Simulation summary

crystal	symmetry	system	functional	calculated band gap [eV]
Rb2TeBr2Cl2I2	C2/m	[010] axis strained uniaxially by -4.5%	GW (G0W0 from PBEsol)	3.24